Computed values

Q: What does DFT (PBE) give for Ti4Rh5Ni [P4/mmm]?
A: The density of states within about 0.2 eV of the Fermi level is 1.011 states/eV per atom and the spin polarisation near the Fermi level is -9.75 %.

Q: What does PBE+SOC give for CdHgSeTe [P3m1] (-2% biaxial strain in the (0001) plane)?
A: The energy relative to the unstrained cell is 5.914 meV/atom and the mean in-plane stress, positive in tension is -1.436 GPa.

Q: What does DFT (PBEsol) give for Co1 Fe7 Ni6 [P4/mmm] (ε_[001] = +1.2%, uniaxial)?
A: The density of states within about 0.4 eV of the Fermi level is 0.965 states/eV per atom, the spin polarisation near the Fermi level is -18.40 %, the largest spin moment on one atom is 2.491 μB, the energy relative to the unstrained cell is 0.751 meV/atom and the uniaxial stress, positive in tension is 2.174 GPa.

Task: estimate the r²SCAN+rVV10 result for ordered W0.5Mo0.5Te1.25S0.25Se0.5 [Cm] ((100)-plane biaxial strain: +1.2%).
Answer: longest distance from Te to its first shell of neighbours 2.746 Å and strain normal to the (100) plane -0.636 %

Task: estimate the PET-OMat-S (machine-learned potential) result for Cs1 Pt2 Se3 [R-3m] ((10-10)-plane biaxial strain: +1%).
Answer: volume 30.4 Å³ per atom

Task: estimate the PBE+U result for Ba3 Fe2 O5 [Immm].
Answer: volume 17.2 Å³ per atom

Q: What does DFT (PBE) give for a sheet of GeS (remark: doubtful)?
A: The electron effective mass is 0.29 electron masses.

Task: estimate the GFN1-xTB (tight binding) result for C7 Pb1 Si4 [P-6].
Answer: calculated band gap 0.55 eV

Task: estimate the MACE-MPA-0+D3(BJ) (machine-learned potential) result for B4 N3 P1 [P-6m2] (remark: without LO-TO splitting).
Answer: highest zone-center phonon 1605 cm⁻¹

Q: What does DFT (PBE) give for O2 Ti1 [I41/amd] (at the lattice parameters of HfO2) (remark: without LO-TO splitting)?
A: The highest zone-center phonon is 464 cm⁻¹.
As measured, unstrained O2 Ti1 (rutile, P42/mnm) has a highest zone-centre phonon of 826 cm⁻¹ (Raman-active B2g mode).

Q: What does PET-OMat-S (machine-learned potential) give for Al5 Nb3 [Pmmm] ((001)-plane biaxial strain: -1.5%)?
A: The energy relative to the unstrained cell is 5.008 meV/atom and the mean in-plane stress, positive in tension is -3.323 GPa.

Task: estimate the SevenNet-0 (machine-learned potential) result for N2 Sc1 Y1 [P4/mmm] (ε_[110] = -1%, uniaxial).
Answer: volume 13.2 Å³ per atom

Task: estimate the PBE+D3(BJ) result for 3R-WS2 [R3m] (uniaxially strained by +1.6% along [11-20], zero transverse strain).
Answer: mean distance to the nearest neighbour 2.406 Å, shortest distance from W to its first shell of neighbours 2.405 Å and longest distance from W to its first shell of neighbours 2.417 Å

Q: What does DFT (PBEsol) give for ordered GeS0.5Se0.5 [R-3m] (at a pressure of 2 GPa)?
A: The change in volume is -2.650 %.

Q: What does r2SCAN meta-GGA give for Al6PAs2Sb3 [P3m1]?
A: The shear modulus (Hill average) is 38.02 GPa, the Young's modulus (Hill average) is 95.50 GPa, the elastic constant C11 is 121.1 GPa, the elastic constant C12 is 38.67 GPa and the elastic constant C13 is 33.24 GPa.

Q: What does DFT-LDA give for Cs1 F3 Tl1 [Fm-3m]?
A: The formation energy is -2.41 eV per atom.